Calculated properties

[GGA-PBEsol] Mn3FeNi4 [P4/mmm]: formation energy = 0.05 eV/atom